Task: estimate the mBEEF result for TiNi₇ [P-6m2].
Answer: net magnetization 0.33 Bohr magnetons per atom

Task: estimate the GGA-PBEsol result for Mn3Co2PtNi2 [Fmm2] (-2.4% biaxial strain in the (001) plane) (remark: doubtful).
Answer: net magnetization 0.00 Bohr magnetons per atom

Task: estimate the GGA-PBEsol result for La₂FeCuGe₂ [P-6m2].
Answer: net magnetization 0.43 Bohr magnetons per atom

Q: What does TM give for manganese aluminum [Pm-3m]?
A: The net magnetization is 0.95 Bohr magnetons per atom.